Simulation summary

Task: estimate the r2SCAN+U result for NaMn2O4 [C2/m].
Answer: formation energy per atom -1.86 eV atom⁻¹

Task: estimate the DFT-PBE result for Ca2Rh5B4 [Fmmm].
Answer: formation energy per atom -0.62 eV atom⁻¹

Task: estimate the DFT-r2SCAN result for CaGaO2Cl [C2/m].
Answer: formation energy per atom -2.56 eV atom⁻¹

Q: What does DFT-PBE give for Ti3Ta3P2 [Fmm2]?
A: The formation energy per atom is -0.76 eV atom⁻¹.